Computed values

Q: What does RPBE give for interstitial N hopping along the Σ5 (210)[001] symmetric tilt grain boundary in NiAl with the CsCl structure (remark: not checked against measurements)?
A: The defect segregation energy, E_seg, from the NiAl bulk to the boundary (negative for attraction) is -1.63 eV.

Task: estimate the r²SCAN result for diffusion of the pair of substitutional S and a vacancy on Ni sites along the coincidence interface of NiAl(110) with N-terminated wurtzite AlN(000-1) (matched at 8:11 surface cells, rotated by 12.4°, AlN strained by 3.7% and -2.7%) (remark: this method missed its lab check; an idealized interface).
Answer: defect segregation energy, E_seg, from the NiAl bulk to the boundary (negative for attraction) -3.76 eV